| crystal | space group | case | method | remark | result |
|---|---|---|---|---|---|
| Co$_{9}$Ta$_{2}$W(0001) surface | R$\bar{3}$m | 18.4 Å thick film | GGA-PBE | - | work function φ 4.9 eV |
| InAlSb2 | P3m1 | (11-20) surface, 4.5 Å film | GGA-PBEsol | doubtful: it includes the strain energy of another functional's geometry | γ$_{surf}$ 0.4 J m-2 |
| N$_{3}$Ti$_{2}$Zr(001) surface | Immm | 9.3 Å thick film | GGA-PBE | - | work function φ 3.4 eV |
| CdPbTe$_{2}$ | R$\bar{3}$m | $\mathrm{Bi_{Pb}}$, 1 out of 7 | vdW-DF-C09 | doubtful: it includes the strain energy of another functional's geometry | substitution energy 0.4 eV |
| rhombohedral Sb$_{2}$Te$_{3}$ | - | neutral $\mathrm{Te_{i}}$, (0001) biaxial strain ε = +3%, 35-atom cell, Te-rich limit | PET-OMat-S+D3(BJ) (machine-learned potential) | - | formation energy 2.1 eV |
| BiSb$_{3}$Te$_{6}$ | - | neutral $\mathrm{v_{Sb}}$ (site 2 of 3) in a sheet, periodic cell with 20 atoms | DFT-LDA | doubtful | work function φ 5.3 eV |
| GaAl2NP2 | I-4m2 | (100) surface, 7.3 Å film | HSE06@PBE | - | theoretical bandgap energy 1.7 eV |
| NTa | P$\bar{6}$m2 | $\mathrm{W_{Ta}}$, doped at 1 in 18, biaxially strained by -2.4% in the (0001) plane | r²SCAN+SOC | - | average DOS within approximately ±0.4 eV of the Fermi level 0.074 states/eV per atom |